[r²SCAN+rVV10 with HSE06 band edges] Rb2S3(110) [Cmc21] deposited on Si(111) [Fd-3m]: VBO (Rb2S3 − Si) = -0.780 eV, CBO (Rb2S3 − Si) = 0.499 eV
[r²SCAN+rVV10 with HSE06 band edges] Pnma PrScO3(100) on Pm-3m SrTiO3(110) (remark: 4f levels left out): VBO (PrScO3 − SrTiO3) = -0.292 eV, CBO (PrScO3 − SrTiO3) = 2.44 eV
[r²SCAN+rVV10] ZrGe2(001) [Cmcm]/AgAlTe2(101) [I-42d] (remark: this method failed a lab check: work of separation): work of separation = 0.844 J m⁻²
[r²SCAN+rVV10 with HSE06 band edges] Fd-3m YPt2(110) on Pnma YAlO3(001) (remark: this method failed a lab check: a barrier's change between two metals on one substrate): Φ_Bn = 2.91 eV, Φ_Bp = 4.45 eV
[r²SCAN+rVV10] KPrS2(0001) [R-3m]/GeS(100) [Pnma]: work of separation = 0.264 J m⁻², shortest film–substrate distance = 3.41 Å, interface dipole = -1.08 eV
[r²SCAN+rVV10] R-3m SrNiF6(11-20) on P63cm YInO3(10-10): work of separation = 0.785 J m⁻², shortest film–substrate distance = 2.28 Å, interface dipole = 1.90 eV
[r²SCAN+rVV10 with HSE06 band edges] P63/m Si3N4(10-10) on I4/mmm Ba2SnO4(001): VBO (Si3N4 − Ba2SnO4) = 0.633 eV, CBO (Si3N4 − Ba2SnO4) = 2.00 eV
[HSE06 with spin–orbit coupling] InAs0.4375Sb0.5625–In0.6875Ga0.3125Sb heterointerface grown on In0.6875Ga0.3125Sb(001) (remark: a layer has next to no gap): CBO (In0.6875Ga0.3125Sb − InAs0.4375Sb0.5625) = 0.323 eV, VBO (InAs0.4375Sb0.5625 − In0.6875Ga0.3125Sb) = -0.163 eV, calculated bandgap of InAs0.4375Sb0.5625 = -0.0634 eV, calculated bandgap of In0.6875Ga0.3125Sb = 0.0965 eV
[r²SCAN+rVV10 with HSE06 band edges] WS2(0001) [P63/mmc] deposited on Si(100) [Fd-3m], fit 4: VBO (WS2 − Si) = -0.197 eV, CBO (WS2 − Si) = 0.191 eV
[r²SCAN+rVV10 with HSE06 band edges] TiO2(112) [I41/amd] deposited on ZnSe(110) [F-43m]: VBO (TiO2 − ZnSe) = -2.73 eV, CBO (TiO2 − ZnSe) = -1.47 eV
[r²SCAN+rVV10] BaO2(001) [I4/mmm]/Si(110) [Fd-3m], fit 3: work of separation = 3.03 J m⁻², shortest film–substrate distance = 1.57 Å, interface dipole = -0.512 eV
[r²SCAN+rVV10] CdCl2 on HfSe2: E_b = 10.8 meV Å⁻², interlayer spacing = 3.42 Å, interface dipole = -0.0606 eV